{"formula": "ordered Cd₀.₅Zn₀.₅S", "sg": "R3m", "case": "+3% shear, axes [0001] and [112̄0]", "xc": "HISS", "theoretical E_gap [eV]": 2.91}
{"formula": "Zn₄CuSi", "sg": "P4/mmm", "xc": "DFT (PBEsol)", "atomic volume [Å^3/atom]": 15.6}
{"formula": "GaInAsSb", "sg": "P3m1", "xc": "PET-MAD-S 1.6 (machine-learned potential)", "formation energy [eV atom⁻¹]": -0.29}
{"formula": "TiPtCuAl", "sg": "F-43m", "xc": "MACE-MPA-0 (machine-learned potential)", "lowest zone-center optical phonon frequency (negative if imaginary) [cm^-1]": 88.20}